First-principles data

With optB86b-vdW, we obtain for an antiparallel bilayer of BN in Ab Ba stacking (sites lettered from the bottom, anions in capitals) (remark: not checked against measurements; sensitive to the choice of valence shells) an interlayer distance between facing atomic planes of 3.282 Å.
Calculations on a two-layer vdW heterostructure stacked AbA BaB with WSe₂ beneath H-WSTe (S-W-Te from the bottom) (anion positions in capital letters, lowest plane first, strained to remove the lattice mismatch) with r2SCAN+rVV10 (remark: not checked against measurements) yield an interlayer distance between facing atomic planes of 3.180 Å, a dipole potential step (upper vacuum relative to lower vacuum) of 1415.6 mV, a rigid-layer shear (C) mode frequency of 14.1 cm⁻¹, a rigid-layer breathing mode frequency of 26.4 cm⁻¹ and an interlayer charge transfer (electrons moved from the lower to the upper layer) of 1.83 ×10¹² cm⁻².
Calculations on a van der Waals bilayer of WSSe in AbA BcB registry with the Se sides of its two Se-W-S layers facing each other (stacking written from the bottom layer up, anion sites capitalized) with rev-vdW-DF2 (remark: not checked against measurements; sensitive to the choice of valence shells) yield an interlayer distance between facing atomic planes of 3.238 Å.
Calculations on a bilayer of GaSe-type Ga2SSe (Se-Ga-Ga-S from the bottom) on H-MoTe2 in AbA BaaB stacking (anion positions in capital letters, lowest plane first, strained to remove the lattice mismatch) with optB86b-vdW (remark: not checked against measurements; sensitive to the choice of valence shells) yield an interlayer distance between facing atomic planes of 3.342 Å.
With LDA, we obtain for a parallel bilayer of InSe in AbbA BccB stacking (under a vertical pressure of 8 GPa, sites lettered from the bottom, anions in capitals) (remark: not checked against measurements) an interlayer distance between facing atomic planes of 2.296 Å, a dipole potential step (upper vacuum relative to lower vacuum) of -22.3 mV, a rigid-layer shear (C) mode frequency of 32.4 cm⁻¹, a rigid-layer breathing mode frequency of 54.0 cm⁻¹ and a mean on-site electrostatic potential of the top layer with respect to that of the bottom layer of -17.9 mV.
Calculations on a parallel bilayer of MoS2 in AbA BcB stacking (at -1% biaxial strain, sites lettered from the bottom, anions in capitals) with LDA (remark: not checked against measurements) yield an interlayer distance between facing atomic planes of 2.910 Å, a dipole potential step (upper vacuum relative to lower vacuum) of -79.5 mV, a rigid-layer shear (C) mode frequency of 25.6 cm⁻¹, a rigid-layer breathing mode frequency of 37.2 cm⁻¹, a splitting between the two highest valence bands at K of 87 meV and a mean on-site electrostatic potential of the top layer with respect to that of the bottom layer of -76.3 mV.
Calculations on an antiparallel bilayer of ZrSe2 in AbC AcB stacking (at -2% biaxial strain, sites lettered from the bottom, anions in capitals) with optB86b-vdW (remark: not checked against measurements; rough, as the gap is nearly or fully closed; sensitive to the choice of valence shells) yield an interlayer distance between facing atomic planes of 3.070 Å.
With r2SCAN+rVV10, we obtain for a bilayer of MoSSe (S-Mo-Se from the bottom) in AbA BcB stacking (stacking written from the bottom layer up, anion sites capitalized) an interlayer distance between facing atomic planes of 3.159 Å, a rigid-layer shear (C) mode frequency of 19.4 cm⁻¹ and a rigid-layer breathing mode frequency of 31.9 cm⁻¹.